Simulation summary

Ge3 Si2 Sn3 in Pm, monoclinic, As atom occupying a Sn lattice site (next to 2 Ge, 1 Si and 1 Sn), 1 of 12 replaced by hybrid DFT (HSE06) → substitution energy 0.23 eV
Ba1 Bi1 O3 in P-1, triclinic, Te atom occupying a Bi lattice site (site 2 of 2), 1 of 6 replaced by hybrid DFT (HSE06) → substitution energy -1.08 eV
wurtz-stannite Ag2CdGeS4, Ga atom occupying an Ag lattice site, 1 of 8 replaced by DFT (r2SCAN) → substitution energy 0.64 eV
Al1 In6 N7 in R3m, rhombohedral, Ga atom occupying an Al lattice site, 1 of 4 replaced by PET-MAD-S 1.6 (machine-learned potential) → substitution energy 1.60 eV